Simulation summary

Compound & Symmetry & System & Theory & Remark & Result \\
\hline
α-AlF3(01-12) at its fivefold site & - & reaction Al* + F* + SiI4(g) → AlI* + SiFI3(g) at a top Al atom (originally bonded to 5 F), 1.92 nm² cell & RPBE//r2SCAN+rVV10 & not checked against measurements; a state may be metastable & ΔE of ligand uptake 0.80 eV \\
Si-terminated C49-TiSi₂(021) (unit cell with a < c < b) with an adsorbed layer of SiH₃ & - & slab cell with a surface area of 1.36 nm² & optB88-vdW//rev-vdW-DF2 & not checked against measurements; the surface itself rearranges & average formation energy per adsorbate at a coverage of 8.1 nm⁻², relative to gas-phase SiH₄ and H₂ -0.32 eV \\
monoclinic ZrO₂ & - & interstitial N (Nᵢ), charge 0, spin 1/2, about C1 symmetry, nucleus: Zr with 7 O at 2.08 to 2.32 Å and 1 N at 2.22 Å, 2.22 Å from the atom with the most spin & HSE06 & this charge is never the stable one; the isotropic part is numerically unsure by about 3 MHz; the isotropic part lacks core polarization & ⁹¹Zr principal hyperfine coupling constant of smallest magnitude 6.11 MHz; ⁹¹Zr principal hyperfine coupling constant of intermediate magnitude 6.68 MHz; A(⁹¹Zr) principal value (largest in magnitude) 6.73 MHz \\
near-interface N dangling-bond defect (N bonded to two Si) with additional H in Si₃N₄/Si(001) & - & in the silicon, 0.1 Å away from interface 2 & r2SCAN & one site in one model; a lower structure may be missing; the same calculation in HSE06 missed its lab check & binding energy (positive if bound) relative to interstitial H 4.3 Å into the amorphous Si3N4 (Fermi level at the VBM of Si) 1.53 eV; binding energy (positive if bound) relative to interstitial H 4.3 Å into the amorphous Si3N4 (Fermi level at mid-gap of Si) 1.53 eV; binding energy (positive if bound) relative to interstitial H 4.3 Å into the amorphous Si3N4 (Fermi level at the CBM of Si) 1.41 eV \\
gaseous FeBr(CO)4 & - & name: bromotetracarbonyliron & binary-encounter-Bethe (BEB) theory on Hartree-Fock orbitals with an ωB97M-V threshold & not checked against measurements; Hartree-Fock's electronic state may differ from DFT's & total ionization cross section at an incident electron energy of 10 eV 0.126 Å²; total ionization cross section at an incident electron energy of 12 eV 0.755 Å²; total ionization cross section at an incident electron energy of 15 eV 2.08 Å²; total ionization cross section at an incident electron energy of 20 eV 4.36 Å²; total ionization cross section at an incident electron energy of 30 eV 9.22 Å²; total ionization cross section at an incident electron energy of 50 eV 14.0 Å² \\
reactant adduct in the vapor-phase protolysis step BBr₃ + CH₃OH → BBr₂OCH₃ + HBr & - & singlet state & ωB97M-V//ωB97X-D3(BJ) & not checked against measurements & H(298 K) − ΣH(free reactants, 298 K) -61.4 kJ/mol \\
amorphous In-Ga-Zn oxide (In:Ga:Zn = 4:2:3) & - & hydroxyl's O at interstitial H (charge +1) & LAK ΔSCF on r2SCAN geometries & a learned potential made the glass; without the cell's charged background, about 0.2 eV higher per unit of positive charge; some sites aren't minima in HSE06; some sites include a lasting rearrangement of the glass & avg. ΔBE(O 1s) (23 sites, vs. mean O BE of the defect-free film) 1.51 eV; XPS binding-energy shift of O 1s from the oxygen average in the defect-free film (lowest value among 23 sites) 0.76 eV; highest O 1s core-level shift among 23 sites, relative to the mean O 1s binding energy of the defect-free film 2.13 eV; O 1s core-level binding energy shift relative to the O average in the defect-free film, averaged over the 6 sites bonded to 2 In and 1 Zn 1.43 eV; mean O 1s binding energy of the 3 sites bound to 3 In minus that of all O atoms in the defect-free film 1.66 eV; O 1s core-level binding energy shift relative to the O average in the defect-free film, averaged over the 6 sites bonded to 1 In and 2 Zn 1.72 eV \\
rutile TiO₂ with 1 Ti replaced by Mg and 1 oxygen vacancy in a supercell of 8 formula units & - & lowest-energy arrangement considered, 0% biaxial epitaxial strain, (110) film, space group Cm, No. 8, ideal rutile axes ordered a ≤ b & PBEsol & not checked against measurements; for one orientation of the dopants; undoped rutile TiO2 comes out much too soft; includes local shifts around the defects & polar displacement parallel to a averaged over titanium sites 0.001 Å; avg. Ti polar shift ∥ b 0.001 Å; mean Ti polar displacement along the c axis 0.099 Å \\
magnesium-doped Hf₀.₅Zr₀.₅O₂ in the polar Pca2_1 phase, Mg on 3.12% of cation sites with compensating V_O on 1.56% of O sites & - & fully relaxed at zero stress, one Zr₁₆Hf₁₅MgO₆₃ special quasirandom structure, uniform switching path that exchanges the polar and spacer layers & PBEsol & not checked against measurements & energy of the polarization-reversed state with respect to the starting state, for a fixed dopant arrangement 18.4 meV per formula unit; spontaneous polarisation along c, taken as half the switched charge 50.8 μC/cm2 \\
InP & F4̄3m & uniaxial deformation normal to the (110) planes, Poisson effect suppressed & HSE06 on r2SCAN geometries & on a coarse k-mesh that may miss the band edges & band-gap energy at the highest point of the r2SCAN stress–strain curve 0.48 eV \\
amorphous Si3N4 with 4.3 NH2 and 4.3 NH per nm² & - & surface N atom (bonded to 2 H and Si, and to Mo of the adsorbate; donating 2 H bonds to N; 0.7 Å below the adsorbate-free surface's top heavy atom) beside intact adsorbed Mo(NMe2)4, coverage 0.86 per nm² & PBEsol ΔSCF on r2SCAN+rVV10 geometries & its lab check passed, but had no case like this; one small patch, and a learned potential made the glass; the surface is metastable, as it has a lower form; partly dissociated, with a bond stretched by over 18%; a bond of the surface opens & N 1s core ionization energy (relative to the vacuum level of the surface with no adsorbate, calibrated using one experimental peak) 402.61 eV; N 1s CLS relative to the substrate component 1.44 eV \\
pristine GaN(101̄0) surface with −3.0% strain applied in the surface plane & - & reaction NH3(g) → NH2* + H* (dissociative adsorption; NH2 goes to the Ga atom and H to the N atom) at two bonded surface atoms (bare Ga and bare N), in-plane supercell area 1.24 nm² & HSE06-D3(BJ)//r2SCAN+rVV10 & not checked against measurements & E_ads of the unreacted molecule (negative = bound) -1.75 eV; product energy referenced to the separated reactants -2.52 eV \\
BaPtSi & P213 & r2SCAN structure & HSE06 + Boltzmann transport with a constant mean free path & not checked against measurements & orbital contribution to the transverse MR ratio (3-axis avg., B·λ = 100 T·nm) 0.95 %; orbital contribution to the transverse MR ratio (3-axis avg., B·λ = 1000 T·nm) 47 %; three-axis-averaged longitudinal orbital magnetoresistance at Bλ = 100 T·nm 0.51 %; three-axis-averaged longitudinal orbital magnetoresistance at Bλ = 1000 T·nm 16 % \\
HfO₂ (Pca2₁) & - & biaxial strain +3% in the (001) film plane, domain-wall-free switching through Pbcm with oxygen anions penetrating the cation planes & r2SCAN & the same calculation in r2SCAN+rVV10 missed its lab check; real films switch at far lower fields & intrinsic Ec from the steepest slope of the path (forward) 17.8 MV/cm; intrinsic coercive field for backward switching, from the steepest slope of the energy path 17.8 MV/cm \\
gas-phase reaction WFCl5 → WFCl4 + Cl & - & - & ωB97M-V//PBE0-D3(BJ) & - & bond dissociation enthalpy at 298 K 194.5 kJ/mol; reaction Gibbs energy, ΔrG, at T = 298 K and p = 1 bar 150 kJ/mol; reaction Gibbs energy, ΔrG, at T = 500 K and p = 1 bar 120 kJ/mol; reaction Gibbs energy, ΔrG, at T = 700 K and p = 1 bar 89 kJ/mol \\
bare TiN(100) surface & - & reaction Mo(NtBu)2(NMe2)2 → Mo(NtBu)2(NMe2)* + NMe2* (Mo(NtBu)2(NMe2)2 = bis(tert-butylimido)bis(dimethylamido)molybdenum), in-plane cell area 1.78 nm² & r2SCAN+rVV10 & this method missed its lab check on barriers & energy barrier with respect to the adsorbed state 1.36 eV; energy of the transition state with respect to the separated reactants -3.02 eV \\
amorphous Ga-Zn oxide (Ga:Zn = 2:1) & - & O atom (bonded to 3 Ga and 1 Zn at 1.90 to 2.16 Å), defect-free, quenched sample 2 & HSE06 on r2SCAN geometries & such values missed their lab check; a learned potential made the glass & ¹⁷O quadrupolar coupling constant C_Q -1.97 MHz \\
Rh(111) with its terrace covered by 1.0 Br per nm² & - & etch step *Rh + *Br → RhBr(g) (the Rh is an adatom, and takes Br from the terrace), 0.99 nm² slab cell & transition-state theory on rev-vdW-DF2//r2SCAN+rVV10 & not checked against measurements; its electronic state is in doubt; r2SCAN+rVV10's magnetism here may be an artefact; the products lie above the transition state & log₁₀ k at 25 °C (k in s⁻¹, from the initial state) 9.7; log₁₀ k at 250 °C (k in s⁻¹, from the initial state) 11.0; log₁₀ k at 600 °C (k in s⁻¹, from the initial state) 11.6 \\
alpha-quartz SiO2 & P3221 & Al on Si's site next to a vacancy of O, charge 0, spin 1/2, about C1 symmetry, nucleus: O with 2 Si at 1.61 to 1.63 Å, 1.61 Å from the atom with the most spin & r2SCAN on HSE06 geometries & this charge is never the stable one; in a test radical the isotropic part was over 25% off the all-electron value & ¹⁷O isotropic hyperfine coupling constant -69.2 MHz; anisotropic part b of the ¹⁷O hyperfine interaction (A∥ = a_iso + 2b) -6.24 MHz \\
rutile TiO₂ with 2 Ti replaced by Al and 1 oxygen vacancy in a supercell of 16 formula units & - & film orientation: (101), strain: 50% of that for lattice match to SnO₂, configuration: lowest-energy found, space group: P1, axes: ideal rutile & r2SCAN+rVV10 & not checked against measurements; the rutile cell can't hold a distortion that may lower it; for one orientation of the dopants; undoped rutile TiO2 comes out much too soft; includes local shifts around the defects & polar displacement parallel to a averaged over titanium sites 0.015 Å; avg. Ti polar shift ∥ b 0.022 Å; mean Ti polar displacement along the c axis 0.044 Å \\
orthorhombic Hf₀.₅Zr₀.₅O₂ capacitor with W(001) electrodes and 6.0 excess oxygen atoms per nm² & - & W atom (bonded to 1 O at 2.16 Å and 10 W at 2.73 to 3.28 Å; bonded to the added O; 3.1 Å into the electrode from the electrode's outer plane that the polarization points towards) at interstitial O (3.0 Å into the electrode from the electrode's outer plane that the polarization points towards) in a stack & PBEsol ΔSCF on r2SCAN geometries & atoms' shifts narrowly missed their lab check; one small model of the interface; the stack has a lower, rebuilt form & W 4f chemical shift relative to the same atom in the absence of the defect 0.30 eV; initial-state W 4f binding energy shift relative to the same atom in the defect-free structure 0.39 eV; final-state (screening) contribution to the W 4f binding energy shift relative to the same atom in the defect-free structure -0.09 eV \\
W(110) (clean surface) & - & reaction [C3H7O]* + HfCp(NMe2)3 → NMe2* + [C3H7O]Hf(C5H5)(NMe2)2 (HfCp(NMe2)3 = (cyclopentadienyl)tris(dimethylamido)hafnium) at a full inhibitor layer of isopropanol (bound by iPrOH → C3H7O* + ½ H2; 4.0 per nm²), in-plane cell area 1.48 nm² & rev-vdW-DF2//r2SCAN+rVV10 & not checked against measurements; a structure isn't fully relaxed; an inhibitor lifts off the surface, over an unknown barrier; from a constrained structure, not a true saddle; the true top may be higher & energy of the transition state with respect to the separated reactants 1.85 eV; energy barrier with respect to the adsorbed state 2.52 eV \\
tetragonal (P42/nmc) Hf0.5Zr0.5O2 with Ce on 6.25% of the cation sites & - & clamped to the polar phase's (111) plane at +3% biaxial strain, in its own lowest orientation, one quasi-random Hf15Zr15Ce2O64 cell & r2SCAN+rVV10 & the tetragonal cell is distorted, and is tetragonal only on average & effective coordination number of cerium 7.1; mean interatomic distance from Ce to its bonded neighbors 2.294 Å; effective coordination number of hafnium 6.4; mean interatomic distance from Hf to its bonded neighbors 2.134 Å; effective coordination number of zirconium 6.3; mean interatomic distance from Zr to its bonded neighbors 2.144 Å \\
gas-phase dissociation acnac⁻ → CH3CCHC(O)CH3⁻ + NMe & - & parent molecule: the neutral radical of the 4-methylamino-3-penten-2-onato ligand & ωB97M-V//ωB97X-D3(BJ) & not checked against measurements & dissociation energy at 0 K 4.85 eV \\
Si–Ge bond cleavage in SiH₂(GeH₃)-GeH₃ (SiGe cluster model) by two HF molecules in aqueous solution & - & direct mechanism with no adduct intermediate, 3 additional explicit waters, preformed etchant complex at 1 mol/L & r2SCAN-D4/SMD//B3LYP-D4 & this method missed its lab check; ωB97M-V's barriers for Ge and SiGe are far above those from measured etch rates & overall free-energy barrier ΔG‡ (25 °C, largest climb from the reactants or any earlier minimum) 106.8 kJ/mol; lg(k/s⁻¹) per bond from Eyring theory at 25 °C and c(preassociated etchant) = 1 mol/L -5.9 \\
SiGe (F-43m) with Ga replacing 3.7% of the Si atoms (8.7×10²⁰ cm⁻³) & - & periodically doped ordered alloy, neutral impurities, r2SCAN cell parameters from before doping, excluding SOC & HSE06 on r2SCAN geometries & this method missed its lab check & optical hole mass with EF shifted rigidly in the undoped host bands to give the same hole count 0.329 mₑ; bare plasma frequency ωp of the pristine host under rigid-band p-type doping to the same carrier density 1.91 eV \\
gas-phase ion-pair formation e⁻ + BCl2(dmae) → BCl2⁻ + dmae⁺ (rearranged) + e⁻ & - & dmae: 2-dimethylaminoethoxo & B2GP-PLYP-D3(BJ)//ωB97X-D3(BJ) & not checked against measurements & 0 K thermochemical limit for the reaction 9.91 eV \\
monoclinic P21/c Hf₀.₅Zr₀.₅O₂ co-doped with Al (6.25%) and Ta (6.25%) on the cation sublattice & - & film constrained in plane to the (001) net of the polar phase, biaxially strained by -2%, own lowest-energy orientation, alloy modeled by one Hf₁₄Zr₁₄Al₂Ta₂O₆₄ SQS & r2SCAN+rVV10 & - & volume per cation site 33.26 Å^3; in-plane film stress, averaged over the two in-plane directions (tensile > 0) -7.6 GPa \\
single Ru atom on freestanding 1H-MoSe₂ monolayer with two adjacent Se column vacancies (four Se atoms missing) & - & - & HSE06+rVV10 on r2SCAN+rVV10 geometries & not checked against measurements; leaving the opening costs more & cross-layer diffusion barrier from the global-minimum site 0.95 eV \\
Ru(0001) (clean surface) & - & reaction Ru(EtCp)2 → C14H17Ru* + H* (by C-H scission; Ru(EtCp)2 = bis(ethylcyclopentadienyl)ruthenium) at a full inhibitor layer of benzaldehyde (bound by benzaldehyde → C7H5O* + ½ H2; 2.5 per nm²), A = 1.57 nm², P = 10 Pa & transition-state theory on r2SCAN+rVV10 & not checked against measurements; the inhibitors move aside, over an unknown barrier; with estimated vibrations & Arrhenius activation energy Ea with the adsorbed state as initial state, T = 250 °C 1.86 eV; log10 of the attempt frequency for reaction from the adsorbed state in s⁻¹ at 250 °C 12.8; log10 of the rate constant from the adsorbed state in s⁻¹ at 250 °C -5.0; log10 of the backward rate constant (s⁻¹) at 250 °C 10.9; log10 γ (γ = reaction probability per collision) at 250 °C -14.5 \\
bare RuAl(110) surface & - & W atom (bonded to 6 Cl) of intact adsorbed WCl6, coverage 1.00 × 10¹⁴ cm⁻² & RPBE ΔSCF on r2SCAN+rVV10 geometries & not checked against measurements; at best metastable, as a reacted form is lower; less sure for a transition metal in a compound & shift in W 4f7/2 core ionisation energy (binding energy plus adsorbate-free surface work function) relative to tungsten attached to 6 Cl in WCl₆ gas -5.44 eV \\
SiH2Br2 adsorbed on Si-terminated NbSi2(10-12) & - & - & optB88-vdW//rev-vdW-DF2 & the same calculation in rev-vdW-DF2 missed its lab check; some starts fell apart, so it may be short-lived & ΔE_ads (negative for stable adsorption) -0.90 eV; reaction energy to form it from the gases HBr, SiH₄ and H₂ -2.47 eV \\